Calculated properties

Within r²SCAN, Ba3Ga2Ge2 (Immm) (on the lattice of Ba3Al2Ge2) is found to have an incompressibility of 32 GPa.

Within GGA-PBEsol, BaBi$_2$HfO$_6$ (R3) (remark: doubtful: the cell is unstable against strain in DFT) is found to have an incompressibility of 100 GPa.

Within GGA-PBEsol, VZn$_5$Ag$_2$ (I4/mmm) is found to have an incompressibility of 118 GPa.

Within PET-MAD-S 1.6 (machine-learned potential), BaAgCuSb$_2$ (P4/nmm) is found to have an incompressibility of 58 GPa.